r2SCAN+rVV10 on rev-vdW-DF2 geometries run on bare (110)-oriented copper surface, ordered monolayer of the amine C6H7N (R-NH2 → RNH2*, R = phenyl), areal density 3.72 nm⁻², 1-molecule supercell (remark: not checked against measurements) finished: substrate work function before coating = 4.55 eV